First-principles data

When monoclinic Sc2CuSi2 in C2/m, No. 12 is calculated with DFT-r2SCAN, the shear modulus is 75 GPa and the Young's modulus of elasticity is 184 GPa. When monoclinic Sc2GeO5 in C2/c, No. 15 is calculated with r2SCAN+rVV10, the shear modulus is 58 GPa and the Young's modulus of elasticity is 152 GPa. We ran DFT-r2SCAN on tetragonal Mn2Fe4Ga2C in P4/mmm, No. 123 and found that its shear modulus is 62 GPa and its Young's modulus of elasticity is 159 GPa. When hexagonal LuPdSn in P-62m, No. 189 is calculated with DFT-r2SCAN, the shear modulus is 28 GPa and the Young's modulus of elasticity is 76 GPa. We ran r2SCAN+U on triclinic MgMn4O8 in P-1, No. 2 and found that its shear modulus is 62 GPa and its Young's modulus of elasticity is 157 GPa. We ran DFT-r2SCAN on orthorhombic Ta2O5 in Pmmn, No. 59 and found that its shear modulus is 62 GPa and its Young's modulus of elasticity is 168 GPa. Experiment gives Ta2O5 (amorphous) a Young's modulus of 140 GPa (film). Experiment gives Ta2O5 (phase not stated) a shear modulus of 58 GPa (effective C44 of textured sputtered film, surface acoustic waves). When rhombohedral Sc2Cu17 in R-3m, No. 166 is calculated with DFT-r2SCAN, the shear modulus is 46 GPa and the Young's modulus of elasticity is 125 GPa. When trigonal Sc2S in P-3m1, No. 164 is calculated with DFT-r2SCAN, the shear modulus is 48 GPa and the Young's modulus of elasticity is 119 GPa.